The point defect Nb_Te in Ba3Te2O9 in P6_3/mmc was studied in r2SCAN, against HSE06's band edges, where its acceptor level above the VBM equals 1.39 eV, its distance of the deepest charge transition level from the closer band edge equals 1.39 eV, its defect-related photoluminescence (PL) peak energy equals 1.73 eV and its classical energy barrier to non-radiative capture at the defect equals 0.54 eV.